Calculated properties

formula & case & method & remark & migration energy for exchange with a neighbouring Ta vacancy [eV] \\
\hline
amorphous Ni$_{50}$Ta$_{50}$ with one Ta atom replaced by Bi & averaged over the different sites & PBEsol on r2SCAN geometries & not checked against measurements; a learned potential made the glass; some hops end in hardly any well; only 2 sites gave a value; sites were chosen for an easy hop of the host's atom & 0.16 \\
P on Ta's site in amorphous Ta4N & mean over sites & r2SCAN meta-GGA & not checked against measurements; a learned potential made the glass; some hops don't start from their lowest state; some hops end in hardly any well; sites were chosen for an easy hop of the host's atom & 1.76 \\